Computed values

Calculations on NiTh₄N₄ in I4/mmm with DFT-r2SCAN yield a ρ_calc of 11.55 g cm⁻³, an E_hull (compound itself excluded from the hull) of 27 meV per atom, an E_coh of 6.82 eV/atom and a D(E_F) of 0.43 per eV per atom.
With DFT-r2SCAN, we obtain for Ti₃WN₆ in P1̄ a volume per atom of 13.5 A^3/atom.
With DFT-HSE06, we obtain for Zr₃Ni₄Bi₄ in I4̄2m a theoretical smallest valence-to-conduction band separation at the same k-point of 1.27 eV and a theoretical E_gap with SO coupling of 0.58 eV.
Calculations on CuTe₂Cl in Cmce with optB86b-vdW yield a theoretical energy band gap of 0.66 eV. Measurements on CuTe2Cl (P21/c) find an optical gap of 1.2 eV (single crystal, 298 K, spectral reflectance).
Calculations on Cu₂V₆O₁₅ in C2/m (double counting: fixed, bands: pbesol, kelvin: 600) with PBEsol+DMFT at 600 K with a fixed double counting, paramagnetic yield a DMFT spectral gap in the paramagnetic state of 0.0 eV, a DMFT mass enhancement of 1.58, a Sommerfeld constant per formula unit calculated within DMFT of 32.9 mJ/(mol K²), a largest long-lived local moment along one axis in paramagnetic DMFT of 0.39 Bohr magnetons and a maximum DMFT instantaneous local moment √⟨m_z²⟩ of 1.57 Bohr magnetons.
With r2SCAN+rVV10, we obtain for Li₂HgSnSe₄ in Pmn2₁ a net magnetic moment μ of 0.00 Bohr magnetons per atom.
With r2SCAN+U, we obtain for Cu₃NiO₄ in P4/mmm a formation enthalpy of -0.81 eV/atom.
Calculations on Zr₂Cr₄Si₅ in Ibam with DFT-r2SCAN yield a maximum local magnetic moment of 1.86 Bohr magnetons, a saturation magnetic polarisation J_s of 0.00 T, an absolute value of the spin polarization at E_F of 0.00 % and an energy change from FM to the most stable non-FM ordering of -63 meV per magnetic atom.
Calculations on FeScGaIrO₆ in P3m1 with DFT-r2SCAN yield a net magnetic moment μ of 0.00 Bohr magnetons per atom.
With r2SCAN+rVV10, we obtain for Al₂NbVTe₆ in P1̄ (remark: the magnetic order is undecided) a maximum local magnetic moment of 2.60 Bohr magnetons, a saturation magnetic polarisation J_s of 0.00 T, an absolute value of the spin polarization at E_F of 6 % and an energy change from FM to the most stable non-FM ordering of -2 meV per magnetic atom.
With r2SCAN+D4, we obtain for Bi₂Po₂S in R3̄m a G-modulus of 17 GPa and a Young's modulus of 42 GPa.
Calculations on K2RhO3 in Immm with DFT-r2SCAN yield a bulk elastic modulus of 52 GPa.
Calculations on MgVO₂ in R3̄m with r2SCAN, by a search for non-collinear orders yield a total magnetic moment allowing for noncollinear order of 0.00 μB per formula unit.
Calculations on Mn₂O(PO₄) in C2/c with r2SCAN+U yield a degree of spin polarisation of a current flowing in the best direction of 0.00 %, a largest altermagnetic splitting between spin-up and spin-down bands of 0.00 eV, an average altermagnetic spin splitting of 0.000 eV and an energy of the lowest non-altermagnetic order relative to the lowest altermagnetic order of -0.2 meV per magnetic atom.
Calculations on HgCd2BeTe4 in P3 with r2SCAN+rVV10 yield a net magnetic moment μ of 0.00 Bohr magnetons per atom.
Calculations on Au₅BO₄ in C2 with DFT-r2SCAN yield a volume per atom of 14.5 A^3/atom.